DFT results

According to PBE, orthorhombic Na2ZnS2 (Ibam, orthorhombic) has a hole effective mass mh* harmonically averaged over directions of 0.736 m_0.

According to PBEsol, orthorhombic Sc3Al2N5 (Immm, orthorhombic) ((001)-plane biaxial strain: -1%) has a hole effective mass mh* harmonically averaged over directions of 0.394 m_0, a strain energy of 3.487 meV atom⁻¹ and a direction-averaged in-plane stress σip (positive for tension) of -5.337 GPa.